Simulation summary

r2SCAN run on Ir2Al9 [P21/c] finished: shear elastic modulus = 82 GPa, modulus of elasticity in tension = 201 GPa
r2SCAN run on LiAlP4 [P41] finished: shear elastic modulus = 30 GPa, modulus of elasticity in tension = 78 GPa
r2SCAN run on niobium rhodium telluride (NbRh4Te) [I4/mmm, No. 139] finished: shear elastic modulus = 46 GPa, modulus of elasticity in tension = 111 GPa
r²SCAN+U run on Na2CuV2O8 [P21] finished: shear elastic modulus = 15 GPa, modulus of elasticity in tension = 39 GPa